First-principles data

- pristine (110) face of NiAl, ordered monolayer of the thiol C11H25NS (R-SH → RS* + ½ H2, R = 11-aminoundecyl), packing density 3.46 molecules/nm², 2 per supercell: optB88-vdW on rev-vdW-DF2 geometries (remark: not checked against measurements) reaction energy per molecule relative to the uncoated surface and gas-phase molecules (negative = favorable) -2.49 eV
- bare (111)-oriented rhodium surface, ordered monolayer of the carboxylic acid C8H8O2 (R-COOH → RCOO* + ½ H2, R = benzyl), packing density 3.22 molecules/nm², 1 per supercell: optB88-vdW on rev-vdW-DF2 geometries (remark: not checked against measurements) reaction energy per molecule relative to the uncoated surface and gas-phase molecules (negative = favorable) -1.59 eV